Computed values

According to rev-vdW-DF2, subsurface interstitial S under the Rh(110) surface (1.6 S atoms/nm², most stable site up to 2.15 Å deep) (remark: a host atom moved far off its site) has a largest displacement of a host atom of 1.41 Å and a strain energy of the host lattice of 2.47 eV.
At the r2SCAN+rVV10//rev-vdW-DF2 level, the reaction Co(Me-amd)2* → Co(CH3NC(CH2)NCH3)(Me-amd)* + H* on Si-terminated CoSi2(111) precovered with 8.1 H per nm² (1.49 nm² cell, Me-amd: N,N'-dimethylacetamidinate) (remark: the same calculation in rev-vdW-DF2 missed its lab check on clean surfaces' barriers; the layer has a lower arrangement that the search missed; may be bound too weakly, as this method favours another spin) shows an energy of the transition state relative to the gas-phase reactant of -2.67 eV.
At the HSE06 hybrid DFT level, interstitial H close to the interface of Al2O3 on the In-terminated (001) surface of InAs (2.1 Å into the InAs from interface 2, the lower cation-terminated (001) face of InAs against Al2O3, bonded to 1 As at charge +1, bonded to 1 In at charge -1, Fermi level at the VBM of InAs, against H2 molecules) (remark: one site in one model; includes a wider rearrangement of the stack; not converged with the cell's size; not checked against measurements) shows a formation energy (charge +1) of -0.19 eV and a formation energy (charge -1) of 1.19 eV.
At the LAK on r2SCAN geometries level, a hydroxyl's O at interstitial H (charge +1) in amorphous Ga-Zn oxide (Ga:Zn = 1:1) (remark: such values missed their lab check; a learned potential made the glass; some sites include a lasting rearrangement of the glass) shows a size of the quadrupole coupling C_Q of ¹⁷O (mean over 32 sites) of 5.97 MHz, a size of the quadrupole coupling C_Q of ¹⁷O (lowest of 32 sites) of 3.17 MHz, a size of the quadrupole coupling C_Q of ¹⁷O (highest of 32 sites) of 7.13 MHz, a scatter (1σ) of the size of the quadrupole coupling C_Q of ¹⁷O (over 32 sites) of 0.99 MHz, a size of the quadrupole coupling C_Q of ¹⁷O (mean over the 6 sites where it's bonded to 2 Ga) of 6.79 MHz and a size of the quadrupole coupling C_Q of ¹⁷O (mean over the 12 sites where it's bonded to 1 Ga and 1 Zn) of 6.27 MHz.
At the ωB97M-V/SMD//B3LYP-D4 level, attack by H3PO4(aq) on the SiON model cluster SiF3-OSi(NH2)3 with rupture of the Si–O bond (3 further explicit waters, etchant at 1 mol/L, associative path) (remark: this method missed its lab check; no saddle was found, so a constrained structure stands in for it) shows an electronic energy of the first transition state relative to the separated reactants (Si-O forms) of -68.7 kJ/mol.
At the ωB97M-V/SMD//B3LYP-D4 level, the aqueous cleavage of the W-O bond of WO2(OH)-OWO2OH (a cluster model of WO3) by water (6 further explicit waters, in pure water, hydrolysis) (remark: this method missed its lab check; the metal has fewer neighbors than in many solids, so may react far more easily than its film; the metal may hold too few waters; ωB97M-V's barriers on metals are below measured ones; forms with a further bridge, which can be much lower, were left out) shows a gas-phase electronic part of the Gibbs energy barrier at 25 °C of 73.6 kJ/mol, a continuum solvation part of the Gibbs energy barrier at 25 °C of -19.7 kJ/mol, a zero-point part of the Gibbs energy barrier at 25 °C of -3.1 kJ/mol, a thermal enthalpy part of the Gibbs energy barrier at 25 °C of -2.7 kJ/mol and an entropic (-TΔS) part of the Gibbs energy barrier at 25 °C of 4.0 kJ/mol.
According to harmonic transition-state theory on r2SCAN+rVV10//rev-vdW-DF2, the reaction PtCl2(CO)2* → PtCl2(CO)* + CO* on Si-terminated PtSi(011) (axes b < a < c) precovered with 15.8 Si per nm² (1.58 nm² cell) (remark: the same calculation in rev-vdW-DF2 missed its lab check on clean surfaces' barriers; the surface itself rearranges; an adsorbed state may be short-lived; the search may have missed a lower arrangement of the layer; only an estimate, as no saddle converged; may be too fast, as any rise to the separated fragments isn't counted) has a log10 of the forward rate constant in s⁻¹ (200 °C) of 10.4, a log10 of the forward rate constant in s⁻¹ (300 °C) of 11.2 and a log10 of the forward rate constant in s⁻¹ (400 °C) of 11.7.
At the DFT (PBEsol) level, Co_3 cluster on α-cristobalite SiO2(101) with 4.9 single silanols per nm² (unreacted with the surface) (remark: the same calculation in r2SCAN+rVV10 missed its lab check; may include a change of the surface itself; rests on an intact structure that is metastable against reacting with the surface) shows an energy of the heaped or upright form less the flat-lying form of -0.14 eV.
According to DD-r2SCAN, an oxygen interstitial (O(i)) in baddeleyite (zirconium(IV) oxide) (net spin 0 μB at charge +2 and 1 μB at charge +1) (remark: one charge is never the lowest (negative U)) has a mass-weighted displacement ΔQ between the charge states (+2/+1) of 4.25 amu^½ Å and a largest displacement of an atom between the charge states (+2/+1) of 0.55 Å.
According to DD-RSH-CAM, Nb on Bi's site in BiSbTe3 (P2/m) (an ordered alloy) (remark: a charge may not be stable; this method missed its lab check) has a highest stable charge of 2 e and a lowest stable charge of -1 e.
At the DFT (PBEsol) level, the band of the antisymmetric deformation of CH3 bonded to N (mixed with the umbrella of CH3 bonded to N; 12 modes per cell) at the reacting site after the step Si-H* + Hf(NMe2)4 → Si-Hf(NMe2)3* + HNMe2 on 4H-SiC(0001), with one H on each top Si atom (1.0 nm² cell) (remark: the product may have lower forms) shows a harmonic wavenumber (intensity-weighted mean) of 1410 cm-1.
At the r2SCAN+rVV10 level, a top Hf atom (originally bonded to 6 F) carrying 1 NH3 on amorphous-state HfOF2 (1.39 nm² cell) (remark: a state may be metastable; one site of one small amorphous model) shows a Bader charge of the Hf atom of 2.88 e, a total Bader charge of the ligands of 0.14 e, an outward displacement of the Hf atom of 0.13 Å, a length of the Hf atom's shortest bond to the surface of 2.07 Å and a number of the Hf atom's remaining bonds to the surface of 5.